Q: What does transition-state theory on optB88-vdW//r2SCAN+rVV10 give for tetrakis(dimethylamido)hafnium adsorbed on a full inhibitor layer of 1,2,4-triazole (bound by triazole + OH* → C2H2N3* + H2O; 4.2 per nm²), less one molecule per cell, on a-HfO₂ with an OH site density of 6.7 sites/nm² (1.19 nm² surface unit cell, gas-phase pressure of 10 Pa) (remark: not checked against measurements; one patch of a glass that a learned potential made; with estimated vibrations)?
A: The log10 θ_mol,eq (fractional, non-reactive) at 250 °C is -8.2.

Task: estimate the rev-vdW-DF2//r2SCAN+rVV10 result for the reaction [C2H5S]* + MoCl5 → Cl* + [C2H5S]MoCl4* at a full inhibitor layer of ethanethiol (bound by EtSH → C2H5S* + ½ H2; 5.0 per nm²) on bare TiN(100) (1.78 nm² cell) (remark: not checked against measurements; other bonds change too).
Answer: reaction energy from the separated reactants to the separated products -0.18 eV

Task: estimate the ωB97M-V//r2SCAN+rVV10 result for (cyclopentadienyl)tris(dimethylamido)zirconium adsorbed on a full inhibitor layer of (dimethylamino)trimethylsilane (bound by SiMe3(NMe2) + H* → SiC3H9* + C2H7N; 2.8 per nm²), less one molecule per cell, on a-SiO₂ with an OH site density of 4.1 sites/nm² (1.45 nm² supercell) (remark: not checked against measurements; one patch of a glass that a learned potential made; the slab has a lower form).
Answer: molecular adsorption energy (negative if bound) -0.83 eV

Task: estimate the r2SCAN+rVV10 result for the reaction MoCp2H2 → C10H11Mo* + H* (by C-H scission; MoCp2H2 = bis(cyclopentadienyl)dihydridomolybdenum) at a full inhibitor layer of butanethiol (bound by BuSH → C4H9S* + ½ H2; 6.1 per nm²), less one molecule per cell, on bare W(110) surface (1.48 nm² supercell) (remark: an unconfirmed saddle; the inhibitors move aside, over an unknown barrier; the reference layer relaxed to a lower form).
Answer: C–H distance between the reacting atoms in the transition state 1.38 Å, H–W distance between the reacting atoms in the transition state 1.82 Å and C–W distance between the reacting atoms in the transition state 2.33 Å

Task: estimate the r2SCAN+rVV10 result for HfCl4 adsorbed on a full inhibitor layer of benzenethiol (bound by PhSH → C6H5S* + ½ H2; 1.9 per nm²) on bare Ru(0001) (1.57 nm² cell) (remark: not checked against measurements).
Answer: molecular adsorption energy (negative if bound) -0.89 eV

Task: estimate the rev-vdW-DF2//r2SCAN+rVV10 result for the reaction [C4H7O2]* + HfCl4 → Cl* + [C4H7O2]HfCl3* at a full inhibitor layer of butanoic acid (bound by nPrCOOH → C4H7O2* + ½ H2; 6.1 per nm²) on bare Cu(111) (1.48 nm² cell) (remark: not checked against measurements).
Answer: E(adsorbed products) − E(separated reactants) 0.46 eV